{"compound": "Nd5B4C4Se2S3", "space_group": "Cmce", "method": "r²SCAN+rVV10", "formation energy [eV/atom]": -1.31}